DFT results

Mn2Te2Se (space group P63/mmc); r2SCAN+rVV10; magnetization M 1.60 Bohr magnetons per atom
monoclinic Cu₃Nb₂N₃S (space group P2₁); r2SCAN+rVV10; magnetization M 0.00 Bohr magnetons per atom
tetragonal KAgMnTe₂ (space group P4/nmm); r2SCAN+rVV10; magnetization M 0.00 Bohr magnetons per atom
HfOSe (space group P213); r2SCAN+rVV10; magnetization M 0.00 Bohr magnetons per atom